Simulation summary

bare Cu(111) versus bare amorphous HfO2, initial uptake of HfCl4 with no inhibitor, precursor at 10 Pa by transition-state theory on optB88-vdW//r²SCAN+rVV10 (no better than guessing on published processes) (remark: r2SCAN+rVV10 missed its lab check on sticking probabilities; first steps on ideal surfaces, not a film's selectivity; one patch of a glass that a learned potential made; the limits are for a further step that takes 1 s or no time; this approach missed its lab check on selectivity; uptake on bare HfO2 may be too high) => lower limit of log10 of the uptake rate on Cu(111) over that on bare HfO2 (150 °C) -8.1, lower limit of log10 of the uptake rate on Cu(111) over that on bare HfO2 (250 °C) -9.6, lower limit of log10 of the uptake rate on Cu(111) over that on bare HfO2 (350 °C) -10.6, upper limit of log10 of the uptake rate on Cu(111) over that on bare HfO2 (150 °C) 0.0, upper limit of log10 of the uptake rate on Cu(111) over that on bare HfO2 (250 °C) 0.0, upper limit of log10 of the uptake rate on Cu(111) over that on bare HfO2 (350 °C) 0.0